cubic lanthanum titanium oxide (La$_3$TiO) (Pm$\bar{3}$m), (1 1 0) surface | r2SCAN+rVV10 | surface energy: 1.17 J m⁻²
monoclinic magnesium perchlorate (P2$_1$/c) | r2SCAN+rVV10, averaged at 300 K | ⟨m$_h$*⟩: 5.70 m_e